Simulation summary

Formula; Space group; Case; Functional; Remark; Computed band gap [eV]; experimental value
sodium aluminum iodide (NaAlI4); #82; (100) surface plane, film thickness 10.7 Å; r2SCAN; -; 4.38; -
Ba4Zn3F14; P-62m; -; HSE06; -; 7.36; -
calcium dioxide (CaO2); #33; (100) surface plane, film thickness 14.0 Å; HSE06; -; 3.81; -
AlIn5As6; #146; -; r2SCAN; -; 0.49; -
AuSO4; I-4; -; LAK; -; 0.00; -
CuBaAs (001) surface; #198; film thickness 6.6 Å; HSEsol; -; 1.25; -
ZrO2; Pca21; (110) surface, 10.9 Å film; r²SCAN+D3(BJ)-ATM; -; 4.04; ZrO2 (phase not stated): band gap 5.8 eV (gate oxide)
AgLuTe2 (11-20) surface; #164; film thickness 10.6 Å; HSE12s; -; 1.67; -
CoNi2Cu; I4/mmm; (100) surface, 5.2 Å film; mTASK; -; 0.00; -
AlSc2Ca2Se6; #12; -; HSE06; -; 0.00; -
Pt2ZrS6; #12; freestanding sheet, 1 layer thick; HSE06+D3; -; 2.16; -
YNi2Sb2; -; (100) film, about 9 Å thick (on the ordered crystal's own axes); HSE06; -; 0.00; -
ScRhAu2; I-4m2; (100) surface, 6.1 Å film; HSE06; -; 0.00; -
PtCuSb; #64; -; HISS; -; 0.00; -
Ru2MnAs; #225; -; TM; -; 0.00; -
VCsI3 (10-10) surface; #194; film thickness 20.7 Å; HSE06; not the ground state; 3.39; -
RhAsTe; -; (001) film, about 12 Å thick; HSE06; -; 0.55; -
Zn2IrMg2 (001) surface; #15; film thickness 9.9 Å; r2SCAN; -; 0.00; -
CrSi2; Fddd; (001) surface, 10.5 Å film; PBEsol+DMFT; -; 0.00; bulk CrSi2 (phase not stated): band gap 0.3 eV (single crystal, thermal gap from resistivity slope, high-temperature resistivity)
ZrCu2S3 (001) surface; #12; film thickness 12.8 Å; HISS; -; 1.82; -
Ba5S4Te; #87; -; r2SCAN; -; 2.28; -
YSeO3F (010) surface; #11; film thickness 10.5 Å; rev-vdW-DF2; -; 3.91; -
AuLaO (101) surface; #129; film thickness 10.6 Å; HSE12s; -; 0.82; -
Fe2SrSe4; #87; -; HSE06; -; 0.00; -